r²SCAN predicts that Ra2CmRuO6 (space group Fm-3m) has a formation energy of -2.58 eV per atom. r2SCAN+rVV10 gives Rb<sub>2</sub>U<sub>2</sub>HfSe<sub>6</sub> (space group C2/m) a formation energy of -1.59 eV per atom. r2SCAN+U predicts that vanadium dioxide (space group Cc) has a formation energy of -2.38 eV per atom. In the lab, VO2 (P21/c) shows a formation enthalpy of -714.1 kJ/mol (298 K). r2SCAN+U gives Sr<sub>2</sub>CoSbO<sub>6</sub> (space group I4/mmm) a formation energy of -2.28 eV per atom.